First-principles data

TiAs2O6Cl2 [P-3] by SevenNet-0+D3(BJ) (machine-learned potential) => atomic volume 20 Å3/atom
VPd₂ [Immm, #71], -2.4% uniaxial strain along [001], other dimensions held by LDA => DOS near EF (about ±0.2 eV) 0.840 states/eV per atom, average band velocity magnitude at EF 3.953 10⁵ m/s
TiNi₃Li₂ [P4/mmm, #123] by PBEsol => atomic volume 12 Å3/atom
Nb2Ta3V [R-3m] by r2SCAN+D3(BJ)-ATM => DOS near EF (about ±0.4 eV) 1.144 states/eV per atom, mixing enthalpy with respect to Fd3̄m NbV₂ and Fd3̄m NbTa₂ 1.046 meV per atom
W2AlC [P63/mmc] by r2SCAN => ρ 12.83 g/cc, mean nearest-neighbor separation 2.286 Å, a-axis lattice constant 2.980 Å, length of lattice vector c 13.69 Å, average of the 3 shortest interatomic distances from the W site 2.123 Å
AlNb₂B₆ [P6/mmm, #191] by PBEsol => DOS near EF (about ±0.2 eV) 0.243 states/eV per atom
Zr₂Zn₂Al₃In [Fmmm, #69] by HSE06 => calculated bandgap energy 0.0 eV
Y₃ScIr₄ [P4/mmm, #123] by vdW-DF-cx => formation energy per atom -0.9 eV/atom
HfS2 [R-3m], +0.5% uniaxial strain along [0001] by SevenNet-l3i5+D3(BJ) (machine-learned potential) => atomic volume 22 Å3/atom
GaAlNAs [Pmn21] by PBEsol => formation energy per atom -0.5 eV/atom
Mo2Ag2Cu [I4mm], +2.4% uniaxial strain along [001] by EAM (force field) (remark: doubtful: it relaxed to a cell whose proportions differ from the given one's by over 8%) => min. optical phonon freq. at Γ (imag. as negative) 67.81 cm-1
GaIn₄As₃N₂ [Imm2, #44] by PBEsol => formation energy per atom -0.1 eV/atom
CsRbH2S2 [Pm] by PBEsol (remark: doubtful: the differences between the cells may be largely numerical noise or rounding; without LO-TO splitting) => highest optical phonon frequency at Γ 2568 cm-1
CuO [P4₂/mmc, #131] by PBEsol+DMFT => largest long-lived d-shell local moment in the paramagnetic state 0.830 μ_B, largest unscreened (instantaneous) d-shell local moment 0.936 μ_B
Mg₄NbPN₆ [Cm, #8] by PET-OMAD-S (machine-learned potential) => min. optical phonon freq. at Γ (imag. as negative) 173.4 cm-1
HfPt₇ [Fm3̄m, #225] by LDA => calculated bandgap energy 0.0 eV
Co₄Ni₂Al₅In [I4/mmm, #139] by AM05 => DOS near EF (about ±0.4 eV) 0.575 states/eV per atom
LuAsO₄ [I4₁/a, #88], on the lattice of LuVO4 by HSE06+BSE (remark: doubtful) => EB of the lowest-lying direct exciton 0.636 eV, energy of the lowest optically active exciton 5.150 eV, refractive index n at 589 nm with electron-hole interaction 1.970
TiZrWN₃ [P6̄, #174] by PBEsol => calculated bandgap energy 0.0 eV
Ti2MoS5Se [Cm] by SCAN+rVV10 => atomic volume 19 Å3/atom
AgCuCdSnSeS₃ [P1, #1] by PET-OMat-S (machine-learned potential) => formation energy per atom -0.4 eV/atom
Mg₂Pb₃ [R3̄m, #166], +3.6% shear strain between [0001] and [11-20] by HSE06 => E_strained − E_unstrained -3.268 meV per atom, shear stress component -0.596 GPa
WAg5 [R32] by HSE06 => atomic volume 17 Å3/atom
AuCu₃Zn₄ [P4/mmm, #123], +4.5% shear strain between [100] and [001] by HSE06 => calculated bandgap energy 0.0 eV
Tl₂PdHgCl₆ [C2/m, #12], +4.5% shear strain between [001] and [010] by r2SCAN => mean nearest-neighbor separation 2.487 Å, shortest Hg nearest-neighbour distance 2.319 Å, distance from mercury to the furthest atom in its first coordination sphere 2.319 Å
InAlP₂ [P4̄m2, #115], +1% biaxial strain in the (110) plane by GFN1-xTB (tight binding) => atomic volume 24 Å3/atom
SrCaAg₂P₂ [P3̄m1, #164] by PBEsol => bulk elastic modulus 67 GPa
Cs₂KMoBrF₅ [I4mm, #107], -3% biaxial strain in the (001) plane by GAM => highest spin moment of any atom 2.630 μ_B, E_strained − E_unstrained 3.600 meV per atom, average in-plane normal stress (+ tensile, − compressive) -0.613 GPa
Nb₂W₂CN [I4̄m2, #119] by SevenNet-l3i5 (machine-learned potential) => formation energy per atom -0.4 eV/atom
Sc2CuAgSn2S6 [Cm] by r2SCAN+rVV10 (remark: doubtful: the cell and its end members may not have kept one structure) => mixing enthalpy with respect to Cmc21 ScCuSnS₃ and Cmc21 ScAgSnS₃ 18.76 meV per atom
Cs₂SeI₄ [I4/mmm, #139], +2.4% biaxial strain in the (001) plane, other dimensions held by r2SCAN+D3(BJ) => εs 7
Mg₃ZnSe₂Te₂ [Amm2, #38] by PBEsol => electron effective mass m* 0.15 m_e